LC-ωPBE-D3(BJ)/SMD//B3LYP-D4 run on HO2⁻ cleavage of the Si–N bond in Si(NHSiH3)2(NH2)–NH2 (Si3N4 cluster model) in aqueous solution, without O–O bond scission, 3 further explicit waters, etchant at 1 mol/L, associative path (remark: this method missed its lab check; in ωB97M-V/SMD it lies below a neighboring minimum, so is no barrier from that side) finished: free energy of the third transition state (Si-N bond breaking) with respect to the isolated reactants at 25 °C = 21.3 kJ/mol
ωB97M-V/C-PCM//B3LYP-D4 run on the aqueous cleavage of the Si-O bond of Si(OH)2F-OSi(OH)3 (a cluster model of SiO2) by acid hydrolysis with H3O⁺, 2 further explicit waters, etchant at 1 mol/L, associative path (remark: this method missed its lab check; in ωB97M-V/SMD it lies below a neighboring minimum, so is no barrier from that side; probably too high, as the hydronium must stay beside the bond) finished: free energy of the third transition state (Si-O bond breaking with hydrogen transfer) with respect to the isolated reactants at 25 °C = 71.8 kJ/mol